Compound, Symmetry, System, Functional, Remark, Result
orthorhombic ordered NiGe0.5Si0.5, Pmc21, "(010) slab, film thickness 16.9 Å", r2SCAN meta-GGA, -, work function Φ 4.35 eV
TiRu3Al2, Cmmm, "(010) surface, 6.3 Å film", DFT (PBEsol), -, average DOS within approximately ±0.2 eV of the Fermi level 0.894 states/eV per atom
monoclinic HgGeSe, P21/m, "(010) slab, film thickness 7.9 Å", DFT (PBEsol), -, E_vac − E_CBM 4.07 eV
monoclinic GaAlPSb, Cm, "(010) slab, film thickness 6.1 Å", HSE06 hybrid DFT, -, E_vac − E_CBM 4.33 eV
hexagonal MoZn3, P63/mmc, "(0001) slab, film thickness 11.1 Å", r²SCAN+D3(BJ)-ATM, -, work function Φ 4.57 eV
rhombohedral ordered Mg0.25Hg0.75Te, R3m, -, PBEsol+D3(BJ), doubtful: it includes the strain energy of another functional's geometry, E_f -0.19 eV atom⁻¹
hexagonal Co3Zn, P-6m2, "(11-20) slab, film thickness 3.8 Å", r²SCAN+rVV10, -, net magnetization 1.42 μB/atom
Ba4Sb3, I-43d, "neutral Sb interstitial, 28-atom cell", rSCAN, -, average DOS within approximately ±0.4 eV of the Fermi level 0.465 states/eV per atom
Mg3RhAl3Si2, P31m, -, r2SCAN meta-GGA, -, average DOS within approximately ±0.4 eV of the Fermi level 0.319 states/eV per atom
rhombohedral Ag2TcI6, R-3, -, r²SCAN+rVV10, -, average DOS within approximately ±0.4 eV of the Fermi level 0.835 states/eV per atom
monoclinic La5Ga2, C2/c, "In replacing Ga (InGa), sublattice concentration 1/8", HSE06 hybrid DFT, -, ΔE_sub -0.01 eV
orthorhombic Ga2Al3As4Sb, Imm2, "(010) slab, film thickness 4.1 Å", HISS, -, calculated band-gap energy 2.14 eV